We ran r2SCAN meta-GGA on a (0001)-oriented surface of Al4Fe3N16Ti9 in P3m1 and found that its γ_surf is 1.57 J m⁻².
When a (01-12)-oriented surface of AgAl4Zn7 in P-3m1 is calculated with r2SCAN meta-GGA, the γ_surf is 0.80 J m⁻².
When the (110) surface of La3Lu5Pd4 in P4/mmm is calculated with r2SCAN meta-GGA, the γ_surf is 1.00 J m⁻².
We ran r2SCAN meta-GGA on the (103) surface of AgZn3 in P-4m2 and found that its γ_surf is 0.95 J m⁻².
When a (101)-oriented surface of H3LiMg in Pnma is calculated with r2SCAN meta-GGA, the γ_surf is 0.58 J m⁻².
When a (001)-oriented surface of FePd4 in I4/m is calculated with r2SCAN meta-GGA, the γ_surf is 1.75 J m⁻².
When a (20-1)-oriented surface of Cs2GeHgTe6Zn2 in C2/c is calculated with r2SCAN meta-GGA (remark: perhaps lowered by a distortion), the γ_surf is 0.26 J m⁻².
We ran r2SCAN+rVV10 on a (10-12)-oriented surface of BaPr2Se3 in P-3m1 and found that its γ_surf is 0.61 J m⁻².
When a (10-11)-oriented surface of Na2O2 (disodium peroxide) in P-62m is calculated with r2SCAN meta-GGA, the γ_surf is 0.72 J m⁻².
We ran r2SCAN meta-GGA on a (103)-oriented surface of AlAs4GaGeMg in I-4 and found that its γ_surf is 0.78 J m⁻².
We ran r2SCAN meta-GGA on a (112)-oriented surface of F3Li3MgNiO2 in I4mm and found that its γ_surf is 0.84 J m⁻².
When a (001)-oriented surface of Ca2O6ScTa in P-1 is calculated with r2SCAN meta-GGA, the γ_surf is 1.43 J m⁻².